At the LDA level, Pt4Te3SSe4 in Cm (remark: doubtful: it includes the strain energy of another functional's geometry) shows a mixing energy relative to PtSSe and PtTeSe in the P2/m structure of 16.36 meV per atom.
At the r²SCAN level, monoclinic ordered PtTe₀.₅S₀.₅Se in No. 12 (remark: doubtful: it includes the strain energy of another functional's geometry) shows a mixing energy relative to PtSSe and PtTeSe in the P2/m structure of 18.22 meV per atom.
According to LDA, Pt4TeS3Se4 in Cm (remark: doubtful: it includes the strain energy of another functional's geometry) has a mixing energy relative to PtSSe and PtTeSe in the P2/m structure of 17.49 meV per atom.